Computed values

Q: What does r2SCAN+rVV10 give for Fe2(S2)(SO4)2·22H2O in P-1, #2?
A: The incompressibility is 19 GPa.

Q: What does r2SCAN+U give for Na2CrTcO6 in P21/c, #14?
A: The incompressibility is 140 GPa.

Q: What does DFT (PBEsol) give for BaNiN in Pnma, #62?
A: The incompressibility is 63 GPa.

Task: estimate the r2SCAN+U result for Ho2Cr2O7 in P1.
Answer: incompressibility 174 GPa

Q: What does r2SCAN+U give for Cu4Fe7In12TiO33 in P-6?
A: The incompressibility is 176 GPa.

Q: What does r2SCAN+U give for CaCu3TiTc3O12 in R-3, #148?
A: The incompressibility is 228 GPa.

Q: What does r2SCAN meta-GGA give for MnCo3NiAl4 in Cmmm, #65?
A: The incompressibility is 160 GPa.

Task: estimate the r2SCAN meta-GGA result for TiMn7Co16Si8 in Fm-3m, #225.
Answer: incompressibility 234 GPa

Q: What does r2SCAN meta-GGA give for LiMoO3 in R3c, #161?
A: The incompressibility is 142 GPa.

Q: What does r2SCAN meta-GGA give for Sb2O5 in C2/c?
A: The incompressibility is 151 GPa.

Q: What does r2SCAN meta-GGA give for Nb6GaC4 in Cmcm, #63?
A: The incompressibility is 239 GPa.

Task: estimate the r2SCAN meta-GGA result for Mn3IrH in P-4m2, #115.
Answer: incompressibility 134 GPa